DFT results

formula & space group & system & method & remark & result & measured \\
\hline
Hf5Zr3S4 & Cm & - & PET-OMat-S (machine-learned potential) & - & bulk modulus B 123 GPa & - \\
CoPdAu$_{2}$Ni$_{3}$ & #44 & - & HSE06 & - & maximum local spin moment 2.324 μB & - \\
Ca2Zn4Ga3Al & P-4m2 & Cd substituting for Zn (site 2 of 3), 1 in 16 & HSEsol & - & electronic density of states near the Fermi level (within about 0.4 eV) 0.278 states/eV per atom & - \\
NbMoPt4 & Pmmm & (110) surface, 4.5 Å film & PBEsol & - & work function 4.97 eV & - \\
V5Al2C3 & R-3m & neutral Al vacancy, 40-atom cell, from the pure elements & optPBE-vdW & doubtful: it includes the strain energy of another functional's geometry & defect formation energy 2.83 eV & - \\
GeSiC$_{3}$ & #8 & neutral Ge-on-Si antisite defect, 50-atom cell, from the pure elements & PET-OMAD-S (machine-learned potential) & - & defect formation energy 1.42 eV & - \\
ReSSe & I-4m2 & neutral H interstitial, 24-atom cell & TPSS & doubtful & total spin moment per cell 0.000 μB; maximum local spin moment 0.000 μB & - \\
AgSbS$_{2}$ & #13 & - & SCAN & - & electron effective mass m* 0.35 m0 & - \\
MgHg4STe4 & I-4m2 & (100) surface, 9.1 Å film & HSE06 & - & mean nearest-neighbour distance 2.697 Å; extent of the slab's atomic coordinates along the surface normal 8.261 Å; shortest interatomic distance d$_{min}$ 2.483 Å & - \\
Ba2AuP & Fm-3m & (110) surface, 8.3 Å film & HSE03 & - & E$_{vac}$ − E$_{VBM}$ 3.06 eV & - \\
KNa$_{2}$P & #59 & (100)-oriented surface, 4.9 Å film & PBEsol & - & calculated bandgap 0.24 eV & - \\
Al$_{4}$PAsSb$_{2}$ & #160 & neutral Sb-on-P antisite defect, 32-atom cell & HSE06 & - & calculated widest band gap in the vicinity of the Fermi level 1.046 eV; calculated electronic gap between occupied and empty levels 1.046 eV & - \\
hexagonal YInO$_{3}$ & #185 & Sr-for-Y substitution (site 2 of 2), 1 in 6 & PBEsol & - & total spin moment per cell 1 μB; maximum local spin moment 0.085 μB & - \\
CdZn7S5Se3 & P3m1 & Sb substituting for S (site 2 of 5), 1 in 15 & r²SCAN+D4 & doubtful: the moment doesn't fit the electron count, so bands are partly filled on this k-mesh & total spin moment per cell 0.750 μB; maximum local spin moment 0.205 μB & - \\
Ac$_{2}$Cu$_{2}$O$_{5}$ & #12 & (110)-oriented surface, 7.8 Å film & HISS & - & calculated direct band gap 2.381 eV & - \\
TiO$_{2}$ & #62 & (001)-oriented surface, 18.1 Å film & HSEsol & - & conduction band minimum below the vacuum level 3.57 eV & TiO2 (phase not stated): electron affinity 4.1 eV (from conduction band minimum versus vacuum) \\
Ge2SeTe & Pmc21 & sheet, 1 layer & r²SCAN+rVV10 & - & mean nearest-neighbour distance 2.591 Å; z$_{max}$ − z$_{min}$ of the atomic positions 2.707 Å; lattice parameter a 4.022 Å & - \\
Ta$_{3}$WRu$_{2}$ & #123 & - & GAM & doubtful: it includes the strain energy of another functional's geometry & E$_{form}$ -0.28 eV atom⁻¹ & - \\
YPt$_{4}$GaAl$_{2}$ & #166 & Si-for-Ga substitution, 1 in 4 & r2SCAN & doubtful & energy of substitution 0.12 eV & - \\
In$_{6}$AlSb$_{7}$ & #119 & neutral Sb-site vacancy (site 1 of 4), 28-atom cell, from the pure elements & r2SCAN & - & defect formation energy 2.27 eV & - \\
FeNiZn2 & P4/mmm & (110) surface, 3.7 Å film & HSE06 & doubtful: it includes the strain energy of another functional's geometry & surface energy γ 1.54 J m⁻² & - \\
WMo$_{3}$P$_{6}$As$_{2}$ & #8 & - & HSE06 & - & electronic density of states near the Fermi level (within about 0.4 eV) 0.128 states/eV per atom & - \\
CrWCo$_{10}$ & #8 & - & r2SCAN & doubtful & atomic volume 11.2 A^3/atom & - \\
Y$_{2}$RuCo & - & film with its surfaces parallel to the (110) planes, about 7 Å thick, with Fe for the outermost Co & HSE06 & - & electronic density of states near the Fermi level (within about 0.2 eV) 0.564 states/eV per atom; near-E$_{F}$ spin polarization -18.40 %; maximum local spin moment 2.842 μB & - \\
Cd$_{5}$S$_{3}$Se$_{2}$ & #44 & (010)-oriented surface, 10.5 Å film & r2SCAN & - & E$_{vac}$ − E$_{VBM}$ 6.08 eV & - \\
Pt$_{4}$Se$_{3}$S & #2 & - & r2SCAN & - & electron effective mass m* 0.55 m0 & - \\
TiMoReS$_{6}$ & #8 & - & HSE06+D3(BJ) & - & electronic density of states near the Fermi level (within about 0.2 eV) 0.109 states/eV per atom & - \\
CaBi$_{2}$SnO$_{6}$ & #146 & neutral He at an interstitial site, 40-atom cell, from the pure elements & HSE06 & - & defect formation energy 0.75 eV & - \\
Ag$_{5}$CuAu$_{2}$ & #25 & - & EAM (force field) & - & isotropic shear modulus μ (Hill approximation) 35.08 GPa; VRH Young's modulus 95.85 GPa; frequency of the highest optical mode at Γ in the computed cell 182.4 1/cm; Ag$_{5}$Cu$_{3}$–Ag$_{5}$Au$_{3}$ mixing energy (Pmm2 endmembers as reference) -16.29 meV/atom; Poisson's ratio (Voigt–Reuss–Hill average) 0.366; longitudinal acoustic velocity (polycrystalline average) 3.631 km/s & - \\
NbIr & #11 & (001)-oriented surface, 4.9 Å film & HSE06 & - & electronic density of states near the Fermi level (within about 0.2 eV) 0.494 states/eV per atom & - \\
K3TeH & Pm-3m & Bi substituting for Te, 1 in 8 & PBEsol & - & total spin moment per cell 1 μB & - \\
PtSbSe & #198 & - & rev-vdW-DF2 & - & electronic density of states near the Fermi level (within about 0.4 eV) 0.432 states/eV per atom & - \\